First-principles data

Formula & Symmetry & Theory & V/N [Å³ per atom] \\
\hline
tetragonal Sr$_4$PbS$_5$ & I4/m & rev-vdW-DF2 & 27.6 \\
rhombohedral CaTlSCl & R3m & r²SCAN+rVV10+SOC & 27.4 \\